Task: estimate the DFT (r2SCAN) result for VWN3 (Pmc21).
Answer: E_form -0.8 eV/atom

Q: What does DFT (r2SCAN) give for GaNbO6Ru (P2_1/c) (treated as non-magnetic)?
A: The E_form is -2.0 eV/atom.

Task: estimate the DFT (r2SCAN) result for Al2MoO6 (Pbcn).
Answer: E_form -2.7 eV/atom

Q: What does DFT (r2SCAN) give for K2Nb3O11Sb (P1)?
A: The E_form is -2.5 eV/atom.

Q: What does r²SCAN+rVV10 give for AlNiS4Sc (Cc)?
A: The E_form is -1.3 eV/atom.

Task: estimate the DFT (r2SCAN) result for As4Mn4Ni3 (P-43m).
Answer: E_form -0.4 eV/atom

Q: What does DFT (r2SCAN) give for Fe6O12W (R-3)?
A: The E_form is -1.7 eV/atom.

Task: estimate the DFT (r2SCAN) result for B2Hf5 (C2/m).
Answer: E_form -0.4 eV/atom

Q: What does DFT (r2SCAN) give for LiO6UV (P2_1/c)?
A: The E_form is -2.8 eV/atom.

Task: estimate the hybrid DFT (HSE06) result for O2Si (P6_222).
Answer: E_form -2.9 eV/atom
In the lab, O2Si (alpha, P3121) shows a formation enthalpy of -910.94 kJ/mol (298 K).

Task: estimate the DFT (r2SCAN) result for Al2IrO6 (P-31c).
Answer: E_form -2.0 eV/atom

Q: What does r²SCAN+rVV10 give for Co3AsP (Fd-3m)?
A: The E_form is -0.1 eV/atom.

Q: What does r²SCAN+rVV10 give for Au3RhSb2 (P2_1/m)?
A: The E_form is -0.2 eV/atom.

Q: What does r²SCAN+U give for FeHf2InO6 (P2_1/c)?
A: The E_form is -2.9 eV/atom.

Task: estimate the r²SCAN+rVV10 result for F2Pb4S3 (R-3m).
Answer: E_form -1.2 eV/atom

Q: What does DFT (r2SCAN) give for MoO5Y2 (I4/m)?
A: The E_form is -3.1 eV/atom.

Q: What does r²SCAN+rVV10 give for O5Sn3Te (P2_1/m)?
A: The E_form is -1.6 eV/atom.

Task: estimate the r²SCAN+U result for Cu3O3V (P-3).
Answer: E_form -1.3 eV/atom

Q: What does DFT (r2SCAN) give for IrLa2MnN4 (I4_1/acd)?
A: The E_form is -1.0 eV/atom.

Task: estimate the r²SCAN+rVV10 result for Ga2O(CN2)2 (P42/mnm).
Answer: E_form -0.3 eV/atom

Task: estimate the DFT (r2SCAN) result for O5Ru2Y (Pnma).
Answer: E_form -2.0 eV/atom

Task: estimate the DFT (r2SCAN) result for BaHf15O31 (P1).
Answer: E_form -3.7 eV/atom

Task: estimate the r²SCAN+U result for Cs3F9Mn2Na2 (I4/mmm).
Answer: E_form -3.0 eV/atom

Task: estimate the r²SCAN+rVV10 result for Ge2P2Zn (C2).
Answer: E_form -0.2 eV/atom

Q: What does r²SCAN+rVV10 give for In2SbSe5 (Cmmm)?
A: The E_form is -0.4 eV/atom.

Q: What does DFT (r2SCAN) give for MnCu4Ga (P-3m1)?
A: The E_form is 0.0 eV/atom.

Q: What does r²SCANh give for LiRhS2 (P3m1)?
A: The E_form is -1.0 eV/atom.

Task: estimate the r²SCAN+rVV10 result for CoIr2S5 (Pmn21).
Answer: E_form -0.5 eV/atom

Task: estimate the r²SCAN+rVV10 result for Cl7SbZn (P2_1/c).
Answer: E_form -1.1 eV/atom

Q: What does DFT (r2SCAN) give for V3FeNi2Si3 (Amm2)?
A: The E_form is -0.5 eV/atom.

Task: estimate the DFT (r2SCAN) result for CuGeIn2O6 (P2_1/c).
Answer: E_form -1.6 eV/atom

Task: estimate the DFT (r2SCAN) result for BaMg2Te3 (Immm).
Answer: E_form -1.3 eV/atom